Simulation summary

Crystal  Symmetry  Method  Result
Sc4PdCu2Ag  R-3m  r2SCAN meta-GGA  states at the Fermi level per eV per atom of its element (Sc 3d) 0.82; states at the Fermi level per eV per atom of its element (Pd 4d) 0.16; states at the Fermi level per eV per atom of its element (Cu 3d) 0.12; states at the Fermi level per eV per atom of its element (Ag 4d) 0.072
SrZr2F11  Ibam  r2SCAN meta-GGA  electrons per atom (filled shells, Zr 4d) 1.4; band centre from the Fermi level (filled shells, Zr 4d) -2.70 eV; electrons per atom (filled shells, F 2p) 5.5; band centre from the Fermi level (filled shells, F 2p) -1.44 eV